Simulation summary

| crystal | case | method | remark | minimum log10 ratio of the uptake rate on Mo(110) to that on SiO2 at 550 °C | upper bound of log_10(r_Mo(110)/r_SiO2), r = uptake rate, at 550 °C |
|---|---|---|---|---|---|
| clean Mo(110) vs. amorphous SiO2 with 4.1 OH/nm² | initial uptake of MoCl5 after the inhibitor 1-hexyne (100 Pa; a layer with a one-molecule gap in each cell wherever it stays), under 10 Pa of precursor | transition-state theory on rev-vdW-DF2//r²SCAN+rVV10 (no better than guessing on published processes) | this method missed its lab check on sticking probabilities; first steps on ideal surfaces, not a film's selectivity; one patch of a glass that a learned potential made; the limits are for a further step that takes 1 s or no time; the slab has a lower form; this approach missed its lab check on selectivity; uptake on Mo(110) is rough; uptake on SiO2 may be too low | -4.4 | -1.5 |